With harmonic transition-state theory on r2SCAN+rVV10//rev-vdW-DF2, we obtain for the reaction CH3CH2CHC* → CH2CH2CHC* + H* on Ru(0001) (remark: the same calculation in rev-vdW-DF2 missed its lab check on barriers) a log10 of the rate constant of the forward reaction in s⁻¹ at 200 °C of 6.8, a log10 of the rate constant of the forward reaction in s⁻¹ at 300 °C of 7.8, a log10 of the rate constant of the forward reaction in s⁻¹ at 400 °C of 8.5 and a log10(k_rev/s⁻¹) at 300 °C, per site at unit coverages of 5.7.
With HSE06 (relaxed in HSE06), we obtain for interstitial O in amorphous In-Zn oxide (In:Zn = 5:1) (at a site where it rests at charge 0 as a peroxide ion, with O bonded to In at 2.26 Å, In at 2.33 Å, and O bonded to Zn at 2.06 Å, In at 2.29 Å, In at 2.36 Å) (remark: a learned potential made the glass; not checked against measurements, and a related check on crystals missed; one site in one model) an Ec − ε(−/0) of 0.12 eV, an Ec − ε(2−/−) of 0.78 eV, an ε(2−/0) − Ev of 1.39 eV, an ε(−/0) − Ev of 1.72 eV and an ε(2−/−) − Ev of 1.05 eV.
With DFT-HSE06, we obtain for a Si dangling bond (backed by three C) with added SH near the interface of SiO2 on the polar faces of 4H-SiC (0.8 Å into the 4H-SiC from interface 1, the Si face, (0001), of 4H-SiC against SiO2) (remark: one site in one model; the passivant also bonds to other atoms) a total spin moment in charge state 0 of 0.00 μB.
With DFT-r2SCAN, we obtain for an O atom (of a hydroxyl; neighbours Zn at 1.94 Å (which has 4 O), Ga at 2.02 Å (5 O); H at 0.964 Å; 0.96 Å from the defect) at interstitial H (charge -1; as a hydroxyl; nearest metals Zn at 2.4 Å, Zn at 2.4 Å, Ga at 2.5 Å, In at 2.9 Å and Ga at 2.9 Å) in amorphous InGaZnO4 of low density (5.53 g/cm³) (remark: not checked against measurements; a learned potential made the glass; metals trap two of the electrons, and in HSE06 such forms are almost never as stable as charge +1; includes a lasting rearrangement of the glass; without the cell's charged background, about 0.2 eV higher per unit of positive charge; with the core hole its sign may differ) an O 1s binding energy shift without final-state effects, relative to the O average in the defect-free film of 0.52 eV and an O 1s binding energy shift without final-state effects, relative to the same atom in the absence of the defect of 0.77 eV.